r2SCAN+rVV10 on rev-vdW-DF2 geometries run on adsorbate-free Cu(100) surface, ordered monolayer of the thiol C12H26S (R-SH → RS* + ½ H2, R = dodecyl), 5.26 × 10¹⁴ molecules/cm², 2 per cell (remark: not checked against measurements) finished: work function of the uncoated surface = 4.66 eV